DFT results

amorphous Si3N4 with 4.3 NH2 and 4.3 NH per nm², WOCl4 adsorbed, 1.16 nm² cell
functional: transition-state theory on rev-vdW-DF2//r2SCAN+rVV10
remark: not checked against measurements; includes a surface proton's move; one patch of a glass that a learned potential made; the slab has a lower form
Arrhenius activation energy of molecular desorption at 250 °C: 1.70 eV
log10 of the rate coefficient for molecular desorption in s⁻¹ at 150 °C: -1.7
log10 of the rate coefficient for molecular desorption in s⁻¹ at 250 °C: 2.2
log10 of the rate coefficient for molecular desorption in s⁻¹ at 350 °C: 4.8
log10 of the rate coefficient for molecular desorption in s⁻¹ at 450 °C: 6.7

amorphous SiO2 with 4.1 OH/nm², trichloro(cyclopentadienyl)hafnium adsorbed on a full inhibitor layer of bis(dimethylamino)dimethylsilane (bound by SiMe2(NMe2)2 + H* → SiC4H12N* + C2H7N; 2.1 per nm²), 1.45 nm² supercell
functional: transition-state theory on r2SCAN+rVV10
remark: not checked against measurements; one patch of a glass that a learned potential made; the slab has a lower form; with estimated vibrations
Arrhenius activation energy of molecular desorption at 250 °C: 0.65 eV
log₁₀ of the Arrhenius prefactor for desorption of the intact molecule, in s⁻¹, at 250 °C: 17.8
log10 of the rate coefficient for molecular desorption in s⁻¹ at 150 °C: 10.0
log10 of the rate coefficient for molecular desorption in s⁻¹ at 250 °C: 11.5
log10 of the rate coefficient for molecular desorption in s⁻¹ at 350 °C: 12.5

amorphous HfO2 with 6.7 OH/nm², (cyclopentadienyl)tris(dimethylamido)hafnium adsorbed on a full inhibitor layer of 3-hexyne (bound by hexyne + H* → C6H11*; 2.5 per nm²), 1.19 nm² supercell
functional: transition-state theory on HSE06-D3(BJ)//r2SCAN+rVV10
remark: not checked against measurements; one patch of a glass that a learned potential made; with estimated vibrations
Arrhenius activation energy of molecular desorption at 250 °C: 0.69 eV
log10 of the rate coefficient for molecular desorption in s⁻¹ at 150 °C: 10.9
log10 of the rate coefficient for molecular desorption in s⁻¹ at 250 °C: 12.5

bare tungsten(110), MoCl5 adsorbed on a full inhibitor layer of isopropanol (bound by iPrOH → C3H7O* + ½ H2; 4.0 per nm²), 1.48 nm² supercell
functional: transition-state theory on optB88-vdW//r2SCAN+rVV10
remark: not checked against measurements; the inhibitors move aside, over an unknown barrier; with estimated vibrations
Arrhenius activation energy of molecular desorption at 400 °C: 4.09 eV
log10 of the rate coefficient for molecular desorption in s⁻¹ at 250 °C: -20.7
log10 of the rate coefficient for molecular desorption in s⁻¹ at 400 °C: -11.9
log10 of the rate coefficient for molecular desorption in s⁻¹ at 550 °C: -6.4